Q: What does r2SCAN+rVV10 give for a freestanding HfO₂ membrane with (-111) faces and 5 cation layers, derived from the monoclinic P21/c polymorph (NH substituted for O on both faces, 4 per face per 44 Å² cell) (remark: not checked against measurements)?
A: The surface stress along the cell's 6.69 Å edge (positive if tensile) is 2.27 N/m, the surface stress perpendicular to the cell's 6.69 Å edge (positive if tensile) is 2.44 N/m and the magnitude of the shear surface stress along the cell's 6.69 Å edge is 0.28 N/m.